First-principles data

| crystal | space group | method | shear modulus [GPa] | Young's modulus [GPa] | observed |
|---|---|---|---|---|---|
| orthorhombic perovskite SmGaO<sub>3</sub> | - | r²SCAN | 91 | 236 | - |
| MgSbO<sub>3</sub> | R3, no. 146 | r²SCAN | 65 | 166 | - |
| Sc<sub>2</sub>GeTe<sub>4</sub> | C2/m, no. 12 | r2SCAN+rVV10 | 29 | 69 | - |
| Ra5Ta4O15 | P-3m1 | r²SCAN | 60 | 154 | - |
| SrGeTeO<sub>6</sub> | P312, no. 149 | r²SCAN | 56 | 144 | - |
| ScMgMo | P4/nmm, no. 129 | r²SCAN | 47 | 117 | - |
| Al2SiO5 | Pnnm | r²SCAN | 98 | 243 | shear modulus = 99.1 GPa (andalusite, single crystal, 298 K, isotropic aggregate value); Al2SiO5 (sillimanite, Pnma): Young's modulus = 236 GPa (single crystal, isotropic average) |
| Cu<sub>3</sub>TaTe<sub>2</sub>Se<sub>2</sub> | Cmm2, no. 35 | r2SCAN+rVV10 | 26 | 64 | - |
| BaLaCuTe3 | Pnma | r2SCAN+rVV10 | 19 | 50 | - |
| CuMg<sub>30</sub>MnO<sub>32</sub> | P4/mmm, no. 123 | r2SCAN+U | 115 | 280 | - |
| wurtzite CdO | - | r²SCAN | 15 | 44 | - |
| Sc<sub>2</sub>PdS | Cmcm, no. 63 | r2SCAN+rVV10 | 48 | 125 | - |
| In<sub>6</sub>Se<sub>7</sub> | P2<sub>1</sub>/m, no. 11 | GGA-PBEsol | 20 | 51 | - |
| TaW | Cmmm, no. 65 | r2SCAN+rVV10 | 80 | 218 | - |
| ZnCrF<sub>6</sub> | R-3, no. 148 | r2SCAN+U | 31 | 70 | - |
| SrV2O6 | Pnma | r²SCAN | 45 | 116 | - |
| CaPbTi<sub>2</sub>O<sub>6</sub> | Pmc2<sub>1</sub>, no. 26 | r²SCAN | 63 | 162 | - |
| LuNiSn<sub>4</sub> | Cmmm, no. 65 | r²SCAN | 36 | 94 | - |
| V6O11 | P-1 | r2SCAN+U | 97 | 251 | - |
| La<sub>3</sub>Te<sub>2</sub>S | P-3m1, no. 164 | r2SCAN+rVV10 | 31 | 80 | - |
| Ga<sub>2</sub>SiS | I-42d, no. 122 | r2SCAN+rVV10 | 41 | 103 | - |
| YbF<sub>2</sub> | Fm-3m, no. 225 | r²SCAN | 39 | 103 | - |
| MnCo<sub>5</sub> | P-3m1, no. 164 | r²SCAN | 102 | 259 | - |
| MnSiO<sub>3</sub> | P2<sub>1</sub>/c, no. 14 | r2SCAN+U | 48 | 121 | - |
| Li2MnV(PO4)2 | P21/m | r²SCAN | 52 | 132 | - |
| Na2BaSi2O6 | P21 | r²SCAN | 30 | 79 | - |
| Sn<sub>3</sub>Te<sub>4</sub> | Cmmm, no. 65 | r²SCAN | 16 | 41 | - |
| Ca<sub>2</sub>CuSb<sub>2</sub>O<sub>8</sub> | C2/m, no. 12 | r2SCAN+U | 41 | 111 | - |
| LaCo5Ge3 | Cmcm | r²SCAN | 51 | 135 | - |
| Y<sub>2</sub>Mo<sub>4</sub>O<sub>15</sub> | P2<sub>1</sub>/c, no. 14 | r²SCAN | 28 | 71 | - |
| NiCoAs<sub>2</sub>S<sub>2</sub> | P2<sub>1</sub>, no. 4 | r²SCAN | 87 | 211 | - |
| Gd<sub>2</sub>MgO<sub>4</sub> | Pnma, no. 62 | r²SCAN | 57 | 139 | - |